HSE06 ΔSCF on r2SCAN+rVV10 geometries run on amorphous Al₂O₃ surface at a coverage of 7.2 OH per nm², surface Al atom (bonded to 4 O, and to Cl of the adsorbate; 1.5 Å below the adsorbate-free surface's top heavy atom) beside reacted SiHCl3 (split into Cl2H2OSi (with OH from the slab, with no bond to the surface) and Cl (on Al)), coverage 0.90 per nm² (remark: its lab check passed, but had no case like this; one small patch, and a learned potential made the glass; the surface is metastable, as it has a lower form; other products may be lower) finished: core-level Al 2p3/2 binding-energy shift (relative to the substrate's own line) = 0.10 eV
PBEsol at r2SCAN's lattice run on indium monophosphide, missing P atom adjacent to N incorporated on the P sublattice (VP–NP), charge +3, Cs symmetry, local vibrational mode: the 3rd highest of 3 finished: harmonic wavenumber (64-site cell, one k-point) = 389 cm-1
r2SCAN+rVV10 run on α-cristobalite SiO2(101) with 4.9 single silanols per nm², etch step (*O)2SiCl2 + HF(g) → (*O)SiCl2F + *OH (HF breaking the Si-O back bond; once the site has reacted with 1 HCl), 1.63 nm² cell finished: change in the cell's outward dipole (with the products adsorbed, from the surface before the step) = 0.20 e Å
detailed balance with unit sticking on optB88-vdW//rev-vdW-DF2 run on Ni/Si-terminated NiSi(111) with adsorbed SiFI₃ (remark: the same calculation in rev-vdW-DF2 missed its lab check on binding energies) finished: log10 of the desorption rate constant in s⁻¹ (200 °C) = 9.1, log10 of the desorption rate constant in s⁻¹ (300 °C) = 10.5, log10 of the desorption rate constant in s⁻¹ (400 °C) = 11.4
PBEsol run on zinc blende AlN with Lu on 50% of the cation sites, stress-free, one quasi-random Al24Lu24N48 cell (remark: not checked against measurements) finished: energy relative to the wurtzite phase = 137.4 meV per formula unit
HSE06 on r2SCAN geometries run on amorphous multicomponent oxide with In, Ga and Zn cations in a mole ratio of 1:2:1, hydroxyl's O at interstitial H (charge +1) (remark: such values missed their lab check; a learned potential made the glass; some sites include a lasting rearrangement of the glass) finished: size of the quadrupole coupling C_Q of ¹⁷O (mean over 15 sites) = 6.11 MHz, size of the quadrupole coupling C_Q of ¹⁷O (lowest of 15 sites) = 4.94 MHz, size of the quadrupole coupling C_Q of ¹⁷O (highest of 15 sites) = 7.60 MHz, scatter (1σ) of the size of the quadrupole coupling C_Q of ¹⁷O (over 15 sites) = 0.76 MHz
PBEsol run on iridium (space group Fm3̄m, cubic), B-steps, running along a close-packed direction with triangular microfacets, on the (111) surface, unreconstructed, one layer high, from the vicinal (221) surface with terraces 7.8 Å wide (remark: the same calculation in r2SCAN+rVV10 missed its lab check) finished: step formation energy per period = 662 meV, step formation energy per length = 244.1 meV/Å
scalar-relativistic r2SCAN run on isolated neutral Y–Ag atom pair, lowest electronic state found, head-on collision, by centre-of-mass energy (remark: not checked against measurements) finished: distance of closest approach (at 1000 eV) = 0.682 Å, distance of closest approach (at 3000 eV) = 0.481 Å
r2SCAN+rVV10 run on Al₀.₆₇Sc₀.₃₃N in the flat-layer P6_3/mmc-type hexagonal structure (planarity imposed), cation sites 12.5% occupied by Ti and 4.17% vacant for charge neutrality, stress-free, one quasi-random Al24Sc16Ti6N48 cell finished: mean Bader charge of Al = 2.51 e, mean Bader charge of Sc = 1.88 e, mean Bader charge of Ti = 2.04 e, mean Bader charge of N = -2.14 e
rev-vdW-DF2 run on the reaction (Cp)* → cyclo[CCHCHCHCH]* + H* on Al/Ni-terminated NiAl(110) (remark: not checked against measurements) finished: reaction energy (each species adsorbed separately) = 0.32 eV
rev-vdW-DF2 run on CHNCC(a) → CCNC(a) + H(a) on CoAl(110)-Al/Co (remark: this method missed its lab check; the program warned about an electronic state) finished: activation barrier from the adsorbed reactant = 0.55 eV
PBEsol run on PtPb₄ (space group P4/nbm, tetragonal), r2SCAN structure finished: product ρλ of resistivity and mean free path (constant mean free path, along a) = 16.1 ×10⁻¹⁶ Ω m², product ρλ of resistivity and mean free path (constant mean free path, along c) = 14.3 ×10⁻¹⁶ Ω m², product ρλ of resistivity and mean free path (constant mean free path, from the conductivity's mean over directions) = 15.4 ×10⁻¹⁶ Ω m²